Calculated properties

Task: estimate the r²SCAN+rVV10 result for a monolayer of In2S2Se adopting the α-In2Se3 structure, layer sequence S–In–Se–In–S from top to bottom (coherent switching, fixed cell) (remark: not checked against measurements).
Answer: ΔE_sw 15.68 meV per 5-atom cell